Computed values

Formula & Symmetry & Case & Functional & Result \\
\hline
Mo3S3SeTe2 & Cm & sheet, 2 layers & PET-MAD-S 1.6+D3(BJ) (machine-learned potential) & cleavage energy E$_{cl}$ 0.5 J/m^2 \\
potassium lanthanum bismuth selenide K$_2$LaBiSe$_4$ & P2/m, no. 10 & - & r²SCAN & avg. distance from K to its 6 NNs 3.336 Å \\